DFT results

- an O vacancy with 2 N in place of 2 O beside it near the interface of amorphous La2O3 on amorphous SiO2, 0.5 Å into the amorphous La2O3 from interface 1: TASK (remark: one site in one model; one charge is only metastable; involves a charge at which the stack's own anions bond to each other; the same calculation in HSE06 missed its lab check) trap energy ET − EV for the +3/+2 transition, with respect to the a-La2O3 valence band -0.39 eV